Q: What does LDA on r2SCAN+rVV10 geometries give for a free-standing (001) slab of monoclinic (P21/c) HfO2 with 6 cation layers (p(2×1), clean surfaces, 2 substitutional Sm at Hf sites with 1 O vacancy per 53 Å² cell, dopants in the surface cation layer) (remark: not checked against measurements; includes a lasting rearrangement of the host)?
A: The E_sol, Sm from bixbyite Sm2O3, monoclinic HfO2 given off is -0.650 eV per Sm and the ΔE_vac(doped) − ΔE_vac(undoped) with ΔE_vac taken as dopant-side face minus far face is -1.34 eV.

Q: What does PBEsol on r2SCAN+rVV10 geometries give for a free-standing (001) film of 6 cation layers cut from monoclinic (P21/c) ZrO2 (2×1 cell, bare, doped with 2 Sm for Zr and 1 O vacancy per 54 Å² cell, dopants in the outermost cation layer) (remark: not checked against measurements)?
A: The E_sol, Sm from bixbyite Sm2O3, monoclinic ZrO2 given off is -0.201 eV per Sm and the ΔE_vac(doped) − ΔE_vac(undoped) with ΔE_vac taken as dopant-side face minus far face is -1.29 eV.